[PET-OMat-S (machine-learned potential)] NbTa2C3 (space group C2/m): enthalpy of formation = -0.61 eV atom⁻¹
[r2SCAN] MnTe2, (001) film, about 8 Å thick, with Sn for the outermost Mn: workfunction = 5.11 eV
[PET-MAD-S 1.6 (machine-learned potential)] ZrHfSi2(010) (space group Pmc2_1), thickness t = 10.6 Å: surface energy per unit area = 2.31 J m-2
[PBEsol] HfSnSe4 (space group Pc): density = 7.361 g/cm3, average nearest-neighbor distance = 2.674 Å, unit-cell edge length a = 6.106 Å, lattice constant b = 6.680 Å, lattice parameter c = 6.787 Å, β angle of the conventional unit cell = 92.33 deg
[PBE] η-AuSn4 (space group Ccce), (001) surface, 9.8 Å film: workfunction = 4.38 eV
[PBE] Pb2Si3C5 (space group C2): enthalpy of formation = 0.49 eV atom⁻¹
[PBEsol] Co4NbTa (space group F-43m), nickel on the cobalt site, site fraction 1/16: electronic density of states near the Fermi level (within about 0.4 eV) = 1.439 states/eV per atom, spin polarization around the Fermi energy = -1.07 %, maximum site-projected spin moment = 0.043 μ_B
[HSE03] AgP2VSe6 (space group C2), sheet, 1 layer: maximum site-projected spin moment = 1.949 μ_B